DFT (PBE) gives LiSrBi (P6$_{3}$/mmc, no. 194) a magnetic moment per atom of 0.0 μB/atom. r2SCAN meta-GGA gives Cs$_{4}$C$_{5}$O$_{11}$(CO$_{3}$) (P1, no. 1) a magnetic moment per atom of 0.0 μB/atom. r2SCAN meta-GGA predicts that PrGaAl (P$\bar{6}$m2, no. 187) (remark: 4f moments left out) has a magnetic moment per atom of 0.0 μB/atom. r2SCAN+U predicts that Ba$_{2}$VO$_{2}$(PO$_{4}$) (Cmcm, no. 63) has a magnetic moment per atom of 0.0 μB/atom. r2SCAN+rVV10 predicts that TlBiS2 (R-3m) has a magnetic moment per atom of 0.0 μB/atom. r2SCAN+U+rVV10 predicts that Bi2MnFeO6 (Cm) has a magnetic moment per atom of 0.0 μB/atom. r2SCAN+rVV10 gives ThTe$_{2}$I$_{2}$ (C2/m, no. 12) a magnetic moment per atom of 0.0 μB/atom. r2SCAN meta-GGA predicts that Mn$_{2}$P (dimanganese phosphide) (Pnma, no. 62) (remark: the magnetic order is undecided) has a magnetic moment per atom of 1.7 μB/atom. r2SCAN meta-GGA predicts that LuThFe$_{4}$ (F$\bar{4}$3m, no. 216) has a magnetic moment per atom of 1.3 μB/atom. r2SCAN meta-GGA predicts that Rh$_{11}$Pt$_{7}$B$_{2}$ (Pm, no. 6) has a magnetic moment per atom of 0.0 μB/atom. r2SCAN meta-GGA predicts that TiTaN$_{3}$ (R3c, no. 161) has a magnetic moment per atom of 0.0 μB/atom. r2SCAN+rVV10 gives KBi$_{2}$O$_{3}$I (R3m, no. 160) a magnetic moment per atom of 0.0 μB/atom. r2SCAN+rVV10 gives RbNaO (R$\bar{3}$m, no. 166) a magnetic moment per atom of 0.0 μB/atom. r2SCAN meta-GGA predicts that BaGe$_{2}$P$_{2}$ (P4$_{2}$mc, no. 105) has a magnetic moment per atom of 0.0 μB/atom. HSE06 hybrid DFT gives Cu$_{2}$MgO$_{2}$ (P4$_{1}$2$_{1}$2, no. 92) a magnetic moment per atom of 0.0 μB/atom. HSE06 hybrid DFT predicts that Cs$_{2}$La$_{3}$Bi$_{3}$F$_{20}$ (Fmm2, no. 42) has a magnetic moment per atom of 0.0 μB/atom.